Computed values

| compound | space group | system | theory | remark | conduction-band effective mass [m0] |
|---|---|---|---|---|---|
| Cd5STe4 | R3m, No. 160 | +0.8% uniaxial strain along [11-20] | GGA-PBEsol | doubtful: the gap is so narrow that the bands may be inverted | 0.05 |
| indium gallium aluminum nitride (In2GaAlN4) | Cm, No. 8 | +1.5% uniaxial strain along [100] | BLYP | - | 0.11 |
| beryllium zinc sulfide (BeZn3S4) | P3m1, No. 156 | - | GLLB-SC | - | 0.24 |
| scandium indium aluminum nitride (ScIn2AlN4) | P-42m, No. 111 | on the lattice of ScGa2AlN4 | GGA-PBEsol | - | 0.27 |
| AgInClBr | Amm2 | - | rev-vdW-DF2 | - | 0.41 |
| lead titanium tin oxide (Pb2TiSnO6) | P4/mmm, No. 123 | - | optB88-vdW | - | 0.76 |
| Ga2AlPAs2 | Pm | - | GGA-PBE | doubtful | 0.18 |
| Au2GeO2 | C2/c, No. 15 | - | LAK | - | 0.72 |